DFT results

We ran DD-PBE0 on HSE06 geometries on an interstitial H atom next to interstitial O in monoclinic hafnium oxide [P21/c] (charge 0, spin 1/2, about C1 symmetry, nucleus: Hf with 7 O at 2.03 to 2.26 Å, 2.19 Å from the atom with the most spin) (remark: this charge is never the stable one; the isotropic part lacks core polarization) and found that its ¹⁷⁷Hf isotropic hyperfine parameter a_iso is -13.1 MHz and its b(¹⁷⁷Hf) in A∥ = a + 2b is -0.65 MHz.